Calculated properties

Formula  Symmetry  Case  Method  Result
FePt2Ni  P4/mmm  +0.75% biaxial strain in the (001) plane  EAM (force field)  strain energy 0.492 meV atom⁻¹; avg. in-plane stress (+ = tension) 0.798 GPa
Mo5Ta2Ti  I4/mmm, No. 139  [110] axis strained uniaxially by -0.8%  EAM (force field)  strain energy 0.841 meV atom⁻¹; uniaxial stress (+ tensile, − compressive) -2.065 GPa
Pb3Si3N8  P-6  -0.8% biaxial strain in the (0001) plane  PET-MAD-S 1.6 (machine-learned potential)  strain energy 1.198 meV atom⁻¹; avg. in-plane stress (+ = tension) -1.774 GPa
hcp Al  P63/mmc  +5.4% shear strain between [0001] and [11-20]  MEAM (force field)  strain energy 4.065 meV atom⁻¹; shearing stress (τ) 1.439 GPa
WMo3S2Te6  Imm2  +0.5% biaxial strain in the (010) plane  r2SCAN+rVV10  strain energy 0.587 meV atom⁻¹; avg. in-plane stress (+ = tension) 0.874 GPa
AgNbO4Zn  I-4, No. 82  under biaxial strain of +1.5% in the (001) plane  DFT (PBEsol)  strain energy 0.634 meV atom⁻¹; avg. in-plane stress (+ = tension) 0.489 GPa
PtCu  C2  -3.6% biaxial strain in the (100) plane, other dimensions held  DFT (PBEsol)  strain energy 65.91 meV atom⁻¹; avg. in-plane stress (+ = tension) -23.97 GPa
AsK3P2  C2/c, No. 15  [100] axis strained uniaxially by -0.8%  vdW-DF  strain energy 0.078 meV atom⁻¹; uniaxial stress (+ tensile, − compressive) -0.091 GPa